formula  symmetry  method  result  measured
RbReO3S  P21/c  HSE06  calculated minimum direct band gap 3.87 eV; calculated Eg (with SOC) 3.84 eV  -
Cu3AsS4  P-43m  r2SCAN  shear modulus μ 31 GPa; Young's modulus of elasticity 83 GPa  Cu3AsS4 (phase not stated): shear modulus = 47.5 GPa (298 K, ultrasound), Young's modulus = 132 GPa (298 K)